First-principles data

compound  method  remark  result
PbHfO₃/BiInO₃ heterojunction on BiInO₃(001)  a dielectric-dependent hybrid with spin–orbit coupling  this method failed a lab check: barrier for electrons  conduction-band edge of BiInO₃ above that of PbHfO₃ -0.205 eV
In₀.₄₃₇₅Ga₀.₅₆₂₅As₀.₃₁₂₅P₀.₆₈₇₅/InGaP (In fraction 0.375) heterojunction on GaAs(001)  HSE06 with spin–orbit coupling  -  conduction-band edge of In₀.₃₇₅Ga₀.₆₂₅P above that of In₀.₄₃₇₅Ga₀.₅₆₂₅As₀.₃₁₂₅P₀.₆₈₇₅ 0.184 eV; valence-band edge of In₀.₄₃₇₅Ga₀.₅₆₂₅As₀.₃₁₂₅P₀.₆₈₇₅ above that of In₀.₃₇₅Ga₀.₆₂₅P 0.202 eV; calculated band gap E_g of In₀.₄₃₇₅Ga₀.₅₆₂₅As₀.₃₁₂₅P₀.₆₈₇₅ 1.565 eV; calculated band gap E_g of In₀.₃₇₅Ga₀.₆₂₅P 1.951 eV
La0.5Bi0.5AlO3/LaAl0.75Sc0.25O3 on BiAl0.25Ga0.75O3(001)  a dielectric-dependent hybrid with spin–orbit coupling  this method failed a lab check: barrier for electrons  conduction-band edge of LaAl₀.₇₅Sc₀.₂₅O₃ above that of La₀.₅Bi₀.₅AlO₃ 1.199 eV
AlGaP (Al fraction 0.125)/InGaP (In fraction 0.125) heterojunction on Al₀.₁₂₅Ga₀.₈₇₅P(001)  HSE06 with spin–orbit coupling  -  conduction-band edge of In₀.₁₂₅Ga₀.₈₇₅P above that of Al₀.₁₂₅Ga₀.₈₇₅P 0.020 eV; valence-band edge of Al₀.₁₂₅Ga₀.₈₇₅P above that of In₀.₁₂₅Ga₀.₈₇₅P -0.144 eV; calculated band gap E_g of Al₀.₁₂₅Ga₀.₈₇₅P 2.239 eV; calculated band gap E_g of In₀.₁₂₅Ga₀.₈₇₅P 2.114 eV
AlGaN (Al fraction 0.3125)/In₀.₁₈₇₅Al₀.₆₈₇₅Ga₀.₁₂₅N heterojunction on ZnO(0001)  HSE06 with spin–orbit coupling  -  conduction-band edge of In₀.₁₈₇₅Al₀.₆₈₇₅Ga₀.₁₂₅N above that of Al₀.₃₁₂₅Ga₀.₆₈₇₅N -0.029 eV; calculated band gap E_g of Al₀.₃₁₂₅Ga₀.₆₈₇₅N 3.553 eV; calculated band gap E_g of In₀.₁₈₇₅Al₀.₆₈₇₅Ga₀.₁₂₅N 3.688 eV
GaAsP (P fraction 0.375)/AlGaP (Al fraction 0.875) heterojunction on GaAs(001)  HSE06 with spin–orbit coupling  -  conduction-band edge of Al₀.₈₇₅Ga₀.₁₂₅P above that of GaAs₀.₆₂₅P₀.₃₇₅ -0.460 eV; valence-band edge of GaAs₀.₆₂₅P₀.₃₇₅ above that of Al₀.₈₇₅Ga₀.₁₂₅P 0.714 eV; calculated band gap E_g of GaAs₀.₆₂₅P₀.₃₇₅ 1.605 eV; calculated band gap E_g of Al₀.₈₇₅Ga₀.₁₂₅P 1.860 eV
β-Al1.25Ga0.75O3/β-Al0.5Ga1.5O3 on β-Al1.25Ga0.75O3(−201)  a dielectric-dependent hybrid with spin–orbit coupling  -  conduction-band edge of β-Al₀.₅Ga₁.₅O₃ above that of β-Al₁.₂₅Ga₀.₇₅O₃ -0.748 eV; calculated band gap E_g of β-Al₁.₂₅Ga₀.₇₅O₃ 6.704 eV; calculated band gap E_g of β-Al₀.₅Ga₁.₅O₃ 5.701 eV
Sr₀.₅Pb₀.₅Zr₀.₅Ti₀.₅O₃/SrHfO₃ heterojunction on PrScO₃(001)  a dielectric-dependent hybrid with spin–orbit coupling  this method failed a lab check: barrier for electrons  conduction-band edge of SrHfO₃ above that of Sr₀.₅Pb₀.₅Zr₀.₅Ti₀.₅O₃ 1.725 eV
GaAs/In₀.₄₃₇₅Ga₀.₅₆₂₅As₀.₇₅P₀.₂₅ heterojunction on GaAs(001)  HSE06 with spin–orbit coupling  -  conduction-band edge of In₀.₄₃₇₅Ga₀.₅₆₂₅As₀.₇₅P₀.₂₅ above that of GaAs -0.207 eV; valence-band edge of GaAs above that of In₀.₄₃₇₅Ga₀.₅₆₂₅As₀.₇₅P₀.₂₅ -0.041 eV; calculated band gap E_g of GaAs 1.304 eV; calculated band gap E_g of In₀.₄₃₇₅Ga₀.₅₆₂₅As₀.₇₅P₀.₂₅ 1.056 eV
In₀.₅Ga₀.₅As₀.₅₆₂₅P₀.₄₃₇₅/In₀.₂₅Al₀.₁₂₅Ga₀.₆₂₅As₀.₉₃₇₅P₀.₀₆₂₅ heterojunction on Al₀.₃₇₅Ga₀.₆₂₅As(001)  HSE06 with spin–orbit coupling  -  conduction-band edge of In₀.₂₅Al₀.₁₂₅Ga₀.₆₂₅As₀.₉₃₇₅P₀.₀₆₂₅ above that of In₀.₅Ga₀.₅As₀.₅₆₂₅P₀.₄₃₇₅ 0.038 eV; valence-band edge of In₀.₅Ga₀.₅As₀.₅₆₂₅P₀.₄₃₇₅ above that of In₀.₂₅Al₀.₁₂₅Ga₀.₆₂₅As₀.₉₃₇₅P₀.₀₆₂₅ -0.077 eV; calculated band gap E_g of In₀.₅Ga₀.₅As₀.₅₆₂₅P₀.₄₃₇₅ 1.260 eV; calculated band gap E_g of In₀.₂₅Al₀.₁₂₅Ga₀.₆₂₅As₀.₉₃₇₅P₀.₀₆₂₅ 1.221 eV
InGaP (In fraction 0.25)/InGaP (In fraction 0.375) heterojunction on GaAs(001)  HSE06 with spin–orbit coupling  -  conduction-band edge of In₀.₃₇₅Ga₀.₆₂₅P above that of In₀.₂₅Ga₀.₇₅P -0.023 eV; valence-band edge of In₀.₂₅Ga₀.₇₅P above that of In₀.₃₇₅Ga₀.₆₂₅P 0.055 eV; calculated band gap E_g of In₀.₂₅Ga₀.₇₅P 1.919 eV; calculated band gap E_g of In₀.₃₇₅Ga₀.₆₂₅P 1.951 eV
InGaSb (In fraction 0.5)/GaSb heterojunction on GaSb(001)  HSE06 with spin–orbit coupling  -  conduction-band edge of GaSb above that of In₀.₅Ga₀.₅Sb 0.104 eV; valence-band edge of In₀.₅Ga₀.₅Sb above that of GaSb 0.158 eV; calculated band gap E_g of In₀.₅Ga₀.₅Sb 0.328 eV; calculated band gap E_g of GaSb 0.589 eV